crystal & space group & system & theory & remark & substitutional energy [eV] \\
\hline
rhombohedral LaCuO$_3$ & - & Zr dopant on a Cu site, 1 in 8 & DFT-HSE06 & doubtful: a missing or small moment may come from starting with too little spin, or none & -10.9 \\
monoclinic V$_2$NiSi$_2$ & C2/m & Fe dopant on a Ni site, 1 in 6 & DFT-r2SCAN & - & 1.1 \\